DFT results

At the r2SCAN+rVV10 level, RbK3Au2Sb2 [Pm] shows an electron DOS effective mass of 0.43 m_0, an effective density of states in the conduction band at 300 K of 7.1e+18 cm⁻³, an energy separation between the two lowest conduction bands of 0.58 eV, a valence-band hole effective mass of 1.9 m_0, a hole density-of-states effective mass of 2.1 m_0 and a 300 K effective density of valence-band states NV of 7.6e+19 cm⁻³.
According to r2SCAN, trigonal SrAgRhF6 [#149] has a shear modulus G of 15.4 GPa, an E-modulus of 42.5 GPa, a Poisson's ratio (μ) of 0.38, a density of 4.78 g/cm3, a bulk modulus (K) of 55.5 GPa and an AU of 1.6.
According to HSE06, trigonal Ca3Fe3SbSi2O14 [#150] has a calculated energy band gap of 4.07 eV.
At the r2SCAN+U+rVV10 shifted to the HSE06 gap level, CsSnVBr6 [P312] shows a calculated E_onset − Eg of 0.16 eV, a photon energy at which the direct absorption coefficient reaches 10 μm⁻¹ of 1.23 eV, a direct absorption coefficient at 589 nm of 0.00 per μm and an ideal solar conversion efficiency of a 0.5 micron thick PV cell without phonon-assisted absorption of 14.1 %.
At the r2SCAN level, monoclinic NaAgZrSe3 [#11] shows an electron band mass of 0.73 m_0.
According to r2SCAN, cubic Fe2HfSn [#225] has a reflectivity for light of wavelength 450 nm of 40 %, a reflectivity for light of wavelength 550 nm of 38 %, a reflectivity for light of wavelength 633 nm of 46 % and a reflectivity for light of wavelength 650 nm of 47 %.
At the r2SCAN shifted to the HSE06 gap+SOC level, monoclinic Ba3Bi2(PO4)4 [#15] shows a static refractive index n(0) of 1.81, an electronic part of the relative permittivity (εel) of 3.28, a refractive index at a wavelength of 589 nm of 1.84, an optical anisotropy Δn in the long-wavelength limit of 0.054, an optical birefringence at 589 nm of 0.062 and an Abbe number of 38.
According to r2SCAN, CeRh2Sn [Amm2] has an unscreened free-carrier plasma energy ħω_p of 1.57 eV, a minimum principal-axis bare plasma energy ħω_p,min of 1.30 eV, a lowest plasmon energy of 10.50 eV, a solar absorptance αs (opaque) of 43 %, a VLT (10 nm film) of 14 % and a width of the photon-energy range with hyperbolic dispersion of 0.00 eV.